Computed values

When B on Ge's site in Ag2CdGeS4 (Pna21) is calculated with the study of a defect in DD-RSH-CAM (with r2SCAN's lattice and size correction), the donor ionisation energy E$_{C}$ − E$_{D}$ calculated with DD-RSH-CAM is 1.74 eV, the defect acceptor ionization energy E$_{A}$ − E$_{V}$ from DD-RSH-CAM is 0.98 eV and the deepest defect level from the nearest band edge (DD-RSH-CAM) is 0.98 eV.